Compound; Case; Functional; Remark; s-projected atomic spin population (PAW sphere) [electrons]; p-projected spin density integrated over the atomic PAW sphere [electrons]; d-orbital spin population in the atom's PAW sphere [electrons]
amorphous InGaZnO4; "Ga atom (neighbours O at 1.83, 1.86, 1.86 and 1.87 Å; nearest metal Zn at 2.81 Å; 2.53 Å from the defect) at interstitial H (charge 0; as H on metal; nearest metals Zn at 2.0 Å, Ga at 2.3 Å, Ga at 2.5 Å, Zn at 2.6 Å and Zn at 2.7 Å)"; LAK on r2SCAN geometries; "a learned potential made the glass; the structure isn't a minimum in HSE06; this form is never the stable one in HSE06"; -0.002; -0.003; 0.001